DFT results

We ran r2SCAN+rVV10 on SnAg2EuSe4 [I222] and found that its NN Sn–Se separation is 2.54 Å, its NN Ag–Se separation is 2.59 Å and its NN Eu–Se separation is 3.25 Å.

When Ca2MgRh2Sn3 [Cm] is calculated with r2SCAN, the unscreened Drude plasma frequency ħω_p is 3.77 eV, the lowest unscreened intraband plasma energy over electric-field directions is 3.09 eV, the ħω of the lowest plasmon is 13.44 eV, the αs (opaque sample) is 44 %, the luminous transmittance T_lum for a 10 nm thin film is 34 % and the width of the hyperbolic frequency range is 0.00 eV.

When InGeSe3 [P-31m] is calculated with r2SCAN+rVV10, the ∂Eg/∂p is -64.0 meV/GPa, the computed bandgap volume deformation potential αV is 1.66 eV, the computed dE_g^dir/d ln V is -1.17 eV and the hydrostatic bulk modulus is 26.0 GPa.

We ran r2SCAN on Pt2CoFe5 [I4/mmm] and found that its ε″ (interband, 0.5 eV) is 69, its ε″ (interband, 0.75 eV) is 44, its ε″ (interband, 1 eV) is 28, its ε″ (interband, 1.25 eV) is 24, its ε″ (interband, 1.5 eV) is 21 and its ε″ (interband, 2 eV) is 19.

We ran HSE06 on YGdO2Br2 [P4mm] and found that its computed energy gap is 5.59 eV.

When Ca3Be2(HPO4)2(PO4)2·4H2O [P-1] is calculated with r2SCAN, the number of electrons in occupied 1s states per H atom is 0.4, the H 1s-band center vs. VBM (occupied states) is -6.74 eV, the number of electrons in occupied 3p states per P atom is 1.1, the P 3p-band center vs. VBM (occupied states) is -4.95 eV, the number of electrons in occupied 2p states per O atom is 5.1 and the O 2p-band center vs. VBM (occupied states) is -2.88 eV.

When Ag2SnSiS4 [Pmn21] is calculated with r2SCAN shifted to the HSE06 gap, the computed excess of the optical onset over the energy gap is 0.52 eV, the direct absorption edge (α = 10 μm⁻¹) is 3.05 eV, the direct contribution to the absorption coefficient at 589 nm is 0.00 per μm and the ideal solar conversion efficiency of a 0.5 micron thick PV cell without phonon-assisted absorption is 4.4 %.

We ran r2SCAN+rVV10 on Pu3Rb3SbSe8 [R-3m] and found that its DOS at the Fermi level (SOC included) is 0.75 per eV per atom.

We ran r2SCAN on Ga4Mn2Sc [I4/mmm] (remark: metallic, and in good metals electrons carry most of the heat) and found that its bulk-to-shear modulus ratio is 1.60, its longitudinal wave velocity is 5.07 km s⁻¹, its transverse acoustic velocity is 2.96 km s⁻¹, its Debye-averaged speed of sound is 3.28 km s⁻¹, its Debye temperature is 391 K and its minimum lattice thermal conductivity is 0.98 W m⁻¹ K⁻¹.

We ran HSE06 on KNiIO6 (potassium nickel(IV) periodate) [P312] and found that its computed energy gap is 3.28 eV.

When Mo2PuSi2C [P4/mmm] is calculated with r2SCAN, the average volume of plutonium atoms by Bader partitioning is 19.9 Å³, the average volume of molybdenum atoms by Bader partitioning is 14.6 Å³, the average volume of silicon atoms by Bader partitioning is 17.2 Å³ and the average volume of carbon atoms by Bader partitioning is 10.4 Å³.

We ran r2SCAN+rVV10 shifted to the HSE06 gap on MgSrBaS3 [Pnma] and found that its refractive index n (λ → ∞) is 2.13, its optical dielectric constant is 4.55, its n at 589 nm is 2.21, its zero-frequency electronic birefringence Δn(0) is 0.012, its birefringence at 589 nm is 0.011 and its Abbe number (νd) is 20.

When LaMgRhSn2 [P4/nmm] is calculated with r2SCAN, the unscreened Drude plasma frequency ħω_p is 4.05 eV, the lowest unscreened intraband plasma energy over electric-field directions is 2.30 eV, the ħω of the lowest plasmon is 12.65 eV, the plasmonic figure of merit −ε′/ε″ at 633 nm is 0.04, the αs (opaque sample) is 47 % and the luminous transmittance T_lum for a 10 nm thin film is 29 %.

When Ti5Si2C3 [R-3m] is calculated with r2SCAN, the average interband dielectric loss factor ε″ over the 800–2500 nm band is 23.

When CeFe2Al8 [Pbam] is calculated with r2SCAN, the largest local spin moment inside an integration sphere is 1.67 μB and the ΔE (lowest non-altermagnetic order minus lowest altermagnetic order) is -15 meV per magnetic atom.

When Ga2Cu9Sc [R-3m] is calculated with r2SCAN, the E_form is -0.07 eV atom⁻¹.

We ran r2SCAN+rVV10 on ErCsSe2 [R-3m] and found that its E(VB) − E(VB−1) is 0.00 eV.

When Nb2EuRa3O9 [P-3m1] is calculated with r2SCAN, the magnetic moment at the Eu site is 6.44 μB and the magnetic moment at the Nb site is 0.08 μB.

We ran r2SCAN+rVV10 shifted to the HSE06 gap on C3H5N9 [P-1] and found that its refractive index n (λ → ∞) is 1.72, its optical dielectric constant is 2.95, its n at 589 nm is 1.74, its zero-frequency electronic birefringence Δn(0) is 0.241, its birefringence at 589 nm is 0.255 and its Abbe number (νd) is 39.

We ran r2SCAN on AuRhLa2 [R-3m] and found that its reflectivity for light of wavelength 450 nm is 45 %, its reflectivity for light of wavelength 550 nm is 52 %, its reflectivity for light of wavelength 633 nm is 64 % and its reflectivity for light of wavelength 650 nm is 64 %.

We ran r2SCAN on Ni5Co2Hf2 [C2/m] and found that its largest local spin moment inside an integration sphere is 1.62 μB and its ΔE (lowest non-altermagnetic order minus lowest altermagnetic order) is -135 meV per magnetic atom.

We ran r2SCAN on La2Rh2Ga [Cmce] and found that its NN Rh–Ga separation is 2.55 Å and its NN La–Rh separation is 2.96 Å.

When BiAs3 [R-3m] is calculated with r2SCAN+rVV10, the computed band-gap energy (incl. SOC) is 0.00 eV.

When Th2RbSe6 [Immm] is calculated with r2SCAN+rVV10, the volume is 29.4 Å³/atom.